formula  theory  remark  0 K thermochemical threshold energy [eV]
electron-impact fragmentation of TaCl$_5$ gas into the cation TaCl$_4$⁺ and the atomic anion Cl⁻  PBE0-D3(BJ)//ωB97X-D3(BJ)  not checked against measurements  7.25
the gas-phase dissociative electron attachment e⁻ + GeF(OH)3 → GeF(OH)2 + OH⁻  r2SCAN-D4//ωB97X-D3(BJ)  not checked against measurements  2.60